First-principles data

Compound	Symmetry	Case	Functional	Remark	⁹¹Zr isotropic hyperfine coupling constant [MHz]
monoclinic ZrO2	P21/c	Cl on O's site next to interstitial H, charge -1, spin 1/2, on the O site with 3 Zr at a mean 2.09 Å, about C1 symmetry, nucleus: Zr with 7 O at 2.05 to 2.28 Å, 3.17 Å from the atom with the most spin	r2SCAN on HSE06 geometries	hardly checked against measurements for such a metal; much of the isotropic part may be the PAW potential's error; the isotropic part is numerically unsure by about 3 MHz; the orbital term is left out, and may be large; the isotropic part lacks core polarization; in a test radical the isotropic part was over 25% off the all-electron value	22.0
HfZrO4	Pc	Al on Hf's site next to F on O's site, polar orthorhombic phase, Hf and Zr in alternate (001) planes, charge +1, spin 1/2, on the O site with 2 Hf and 1 Zr at a mean 2.11 Å, about C1 symmetry, nucleus: Zr with 7 O at 2.02 to 2.43 Å, 2.43 Å from the atom with the most spin	PBEsol on HSE06 geometries	a lower, rearranged state exists; the isotropic part is numerically unsure by about 3 MHz; the isotropic part lacks core polarization	6.74